Simulation summary

[EAM (force field)] trigonal CoPdNi₂ [No. 156] (remark: without LO-TO splitting): highest Γ-point phonon frequency = 291 cm⁻¹
[PET-OMat-S (machine-learned potential)] monoclinic Eu₅Pd₂ [No. 15] (remark: without LO-TO splitting): highest Γ-point phonon frequency = 110 cm⁻¹
[MEAM (force field)] tetragonal WNi₈ [No. 139] (remark: without LO-TO splitting): highest Γ-point phonon frequency = 299 cm⁻¹
[GGA-PBEsol] rhombohedral Ca₄Zn₃Sn [No. 166] (remark: without LO-TO splitting): highest Γ-point phonon frequency = 190 cm⁻¹